Computed values

Co2SmGe2 [I4/mmm] (-1.6% isotropic strain within the (001) plane) was studied in DFT (PBEsol), where its magnetization M equals 1.16 μ_B/atom.